compound	symmetry	system	functional	remark	result
HoSeBr	Pmmn	I interstitial	the study of a defect in DD-RSH-CAM (with r2SCAN+rVV10's lattice and size correction)	4f levels left out	EC − ED (DD-RSH-CAM) 2.22 eV; defect acceptor ionization energy EA − EV from DD-RSH-CAM 1.64 eV; DD-RSH-CAM depth of the defect's deepest level from the nearer band edge 1.64 eV
HgZn3Te4	Pmn21	interstitial N	the study of a defect in DD-RSH-CAM (with r2SCAN+rVV10's lattice and size correction)	-	EC − ED (DD-RSH-CAM) 1.79 eV; defect acceptor ionization energy EA − EV from DD-RSH-CAM 1.11 eV; DD-RSH-CAM depth of the defect's deepest level from the nearer band edge 0.97 eV
Ga8As7P	F-43m	As vacancy	a hydrogen-like model (on r2SCAN's band mass)	a hydrogen-like estimate	EC − ED (DD-RSH-CAM) 0.01 eV
β-Al₂Te₃	-	Te-on-Al antisite	the study of a defect in DD-RSH-CAM (with r2SCAN+rVV10's lattice and size correction)	-	EC − ED (DD-RSH-CAM) 1.84 eV; defect acceptor ionization energy EA − EV from DD-RSH-CAM 1.17 eV; DD-RSH-CAM depth of the defect's deepest level from the nearer band edge 1.17 eV
ordered Mg₀.₅Zn₀.₅O	Pna2₁	O vacancy	the study of a defect in DD-RSH-CAM (with r2SCAN's lattice and size correction)	-	EC − ED (DD-RSH-CAM) 2.03 eV; DD-RSH-CAM depth of the defect's deepest level from the nearer band edge 2.09 eV
Sc₃RhO₆	R-3	H interstitial	the study of a defect in DD-RSH-CAM (with r2SCAN's lattice and size correction)	-	EC − ED (DD-RSH-CAM) 2.33 eV; defect acceptor ionization energy EA − EV from DD-RSH-CAM 3.85 eV; DD-RSH-CAM depth of the defect's deepest level from the nearer band edge 2.33 eV; ΔE_form(H_i, q = +1, EF = E_VBM) from DD-RSH-CAM with a H₂(g) reservoir -1.41 eV
4H-ZnS	P63mc	interstitial Hg	the study of a defect in DD-RSH-CAM (with r2SCAN's lattice and size correction)	-	EC − ED (DD-RSH-CAM) 1.74 eV; DD-RSH-CAM depth of the defect's deepest level from the nearer band edge 1.90 eV
BaTi₅O₁₁	P2₁/c	Al replacing Ti	the study of a defect in DD-RSH-CAM (with r2SCAN's lattice and size correction)	-	EC − ED (DD-RSH-CAM) 3.55 eV; defect acceptor ionization energy EA − EV from DD-RSH-CAM 1.98 eV; DD-RSH-CAM depth of the defect's deepest level from the nearer band edge 1.98 eV